First-principles data

When the (111) surface of zinc-blende GeSi in F-43m (ending in Ge over Si, from the bulk band edges) is calculated with HSE06, the IP is 5.11 eV.
We ran r2SCAN+rVV10 on the (11-1) surface of Cd2Zn2TeSe3 in C2 (ending in CdSe over ZnSe, from the bulk band edges) and found that its IP is 5.73 eV.
When the (20-1) surface of C14H10HgN6S2 in C2/c (ending in CNS (out of CHNS) over H (out of CH2), H (out of CH), half a plane of C, half a plane of C, Hg, HN, half a plane of C, half a plane of C, CHNS, C (out of CH), CH (out of CH2) and 2 N, from the bulk band edges) is calculated with r2SCAN+rVV10, the IP is 6.65 eV.
We ran r2SCAN+U on a (110)-oriented surface of columbite nickel niobate (terminated by O over O and NiNb, from the bulk band edges) and found that its IP is 6.93 eV.